First-principles data

Within r2SCAN+rVV10, Hf5SSe9 (space group Cm) is found to have a calculated bandgap energy of 0.8 eV.